First-principles data

compound; space group; system; theory; remark; ²⁷Al CQ [MHz]; site spin magnetisation (Voronoi-cell integration) [electrons]
α-aluminium oxide; -; Rh on the Al site (Rh_{Al}), charge -3, spin 1/2, about C1 symmetry, nucleus: Al with 6 O at 1.77 to 2.04 Å, 3.02 Å from the atom with the most spin; r2SCAN on HSE06 geometries; this charge is never the stable one; -6.87; 0.001
wurtzite aluminium nitride; P6₃mc; Cr on the Al site (Cr_{Al}), charge -1, spin 2, about C3v symmetry, nucleus: Al with 4 N at 1.88 to 1.90 Å, 5.36 Å from the atom with the most spin, mean of 6 alike; DD-PBE0 on HSE06 geometries; -; 1.95; 0.001